{"compound": "ordered Ba0.5Ca0.5Ni2Ge", "space_group": "P-6m2", "system": "Ni-site Cu (6-fold site), 1 of 16 replaced", "method": "DFT-PBEsol", "substitution energy [eV]": 0.24}
{"compound": "cubic O3Re", "system": "O-site Br, 1 of 24 replaced", "method": "DFT-HSE06", "remark": "doubtful: it includes the strain energy of another functional's geometry", "substitution energy [eV]": 4.24}
{"compound": "ordered Hf0.75Ti0.25S2", "space_group": "R-3m", "method": "DFT (LDA)", "calculated band gap [eV]": 0.49}
{"compound": "AlAsB3N3", "space_group": "Pm", "system": "N-site O (site 3 of 3), 1 of 12 replaced", "method": "DFT-r2SCAN", "density of states within about 0.4 eV of the Fermi level [states/eV per atom]": 0.185}